Computed values

r²SCAN predicts that Ti5B2Se in I4/mcm has a Bader volume averaged over Ti sites of 11.2 Å3, a Bader volume averaged over B sites of 13.8 Å3 and a Bader volume averaged over Se sites of 22.4 Å3.